{"formula": "Co2PtTe6", "sg": "P-31m", "xc": "PET-OMat-S (machine-learned potential)", "shear modulus (Hill average) [GPa]": 19.63, "Young's modulus (Hill average) [GPa]": 51.32, "elastic constant C11 [GPa]": 106.1, "elastic constant C12 [GPa]": 43.59, "elastic constant C13 [GPa]": 28.78, "elastic constant C33 [GPa]": 40.61}
{"formula": "Fe12NiCo2Pt", "sg": "Pmmm", "xc": "HSE06", "density of states within about 0.4 eV of the Fermi level [states/eV per atom]": 0.285, "spin polarisation near the Fermi level [%]": -17.59, "largest spin moment on one atom [μB]": 3.181}